With r²SCAN, we obtain for LiIrAg2H6 (P-3m1) a m* of holes parallel to the (001) plane of 0.60 m₀ and a hole eff. mass (c direction) of 1.5 m₀.

Calculations on orthorhombic SrSn2Se3 (Immm, No. 71) with r2SCAN+rVV10 yield an effective hole mass parallel to b of 0.087 m₀, a m*_h,a of 0.30 m₀ and a hole eff. mass (c direction) of 0.34 m₀.

Calculations on PaS2Cl (Cmcm) with r2SCAN+rVV10 yield a hole eff. mass (c direction) of 0.20 m₀, a m*_h,a of 0.50 m₀ and an effective hole mass parallel to b of 2.6 m₀.

Calculations on triclinic Ag8Te3Se (P1, No. 1) with r²SCAN yield a hole effective mass m_h* at 17° from the b* axis of 0.46 m₀, a hole mass 19° off the bc-plane normal of 0.70 m₀ and a hole eff. mass (12° from c) of 1.7 m₀.

With r2SCAN+rVV10, we obtain for orthorhombic C10H10AgClN4O4S (P21212, No. 18) an effective hole mass parallel to b of 8.3 m₀, a m*_h,a of 12 m₀ and a hole eff. mass (c direction) of 34 m₀.

With r2SCAN+rVV10, we obtain for monoclinic Cs2Ho2PuS6 (C2/m, No. 12) an effective hole mass parallel to b of 1.4 m₀, a m*_h,a of 1.6 m₀ and an out-of-plane hole effective mass (⊥ ab) of 18 m₀.

Calculations on NdScO3 (Pnma) with r²SCAN yield an effective hole mass parallel to b of 1.9 m₀, a m*_h,a of 2.4 m₀ and a hole eff. mass (c direction) of 3.1 m₀.

With r²SCAN, we obtain for triclinic WO3 (P-1) a hole mass m_h at 4° off the b-axis of 1.7 m₀, a hole mass 4° off the bc-plane normal of 2.8 m₀ and a hole eff. mass (c direction) of 39 m₀.

Calculations on 8-MnP4 with r²SCAN yield a m*_h,a of 1.2 m₀, an effective hole mass parallel to b of 2.1 m₀ and an out-of-plane hole effective mass (⊥ ab) of 33 m₀.

With r2SCAN+U, we obtain for Ce6OsBr10 (P-1) a hole eff. mass (8° from c) of 8.9 m₀ and a m*_h (17° off [1−10]) of 20 m₀.

With r²SCAN, we obtain for hexagonal CaAlAsO (P63mc, No. 186) a m* of holes parallel to the (001) plane of 0.47 m₀ and a hole eff. mass (c direction) of 4.9 m₀.

With r²SCAN, we obtain for monoclinic RbYbP4O12 (P21/c, No. 14) an effective hole mass parallel to b of 38 m₀.

With r2SCAN+rVV10, we obtain for Cs4CdCl6 (R-3c) a m* of holes parallel to the (001) plane of 11 m₀ and a hole eff. mass (c direction) of 16 m₀.

With r²SCAN, we obtain for NaZn2GaS4 (I-42m) a m* of holes parallel to the (001) plane of 1.2 m₀ and a hole eff. mass (c direction) of 0.92 m₀.

With r2SCAN+U, we obtain for rhombohedral NiPd(BO3)2 (R-3, No. 148) a m* of holes parallel to the (001) plane of 3.9 m₀ and a hole eff. mass (c direction) of 1.8 m₀.

With r2SCAN+rVV10, we obtain for tetragonal BaUP2S8 (P42/mbc, No. 135) a hole eff. mass (c direction) of 4.7 m₀.

With r2SCAN+rVV10, we obtain for Ba3BiN2 (Cmcm) a hole eff. mass (c direction) of 0.55 m₀, an effective hole mass parallel to b of 9.9 m₀ and a m*_h,a of 15 m₀.

Calculations on SrLaAuTeSe2 (Cmcm) with r2SCAN+rVV10 yield a m*_h,a of 0.25 m₀, a hole eff. mass (c direction) of 1.3 m₀ and an effective hole mass parallel to b of 9.3 m₀.

Calculations on triclinic NaBi3O2(PO4)2 (P1, No. 1) with r²SCAN yield a m*_h (20° off [1−10]) of 1.4 m₀, a hole eff. mass (7° from c) of 5.4 m₀ and a hole mass 14° off the bc-plane normal of 10 m₀.

Calculations on BaCaZnAs2 (Cmc21) with r2SCAN+rVV10 yield a hole eff. mass (c direction) of 0.25 m₀, a m*_h,a of 0.64 m₀ and an effective hole mass parallel to b of 1.6 m₀.

With r²SCAN, we obtain for trigonal CaAgCuF6 (P-31c, No. 163) a m* of holes parallel to the (001) plane of 4.0 m₀ and a hole eff. mass (c direction) of 3.4 m₀.

With r²SCAN, we obtain for FrOCN (Ima2) an effective hole mass parallel to b of 4.4 m₀, a m*_h,a of 5.0 m₀ and a hole eff. mass (c direction) of 5.3 m₀.

With r2SCAN+rVV10, we obtain for monoclinic Na2CeMgTe4 (P2/m, No. 10) a hole mass 8° off the bc-plane normal of 0.95 m₀, a hole eff. mass (8° from c) of 2.4 m₀ and an effective hole mass parallel to b of 2.6 m₀.

With r2SCAN+U, we obtain for tetragonal CuMnTe4O10 (P42/nbc, No. 133) a m* of holes parallel to the (001) plane of 21 m₀ and a hole eff. mass (c direction) of 5.4 m₀.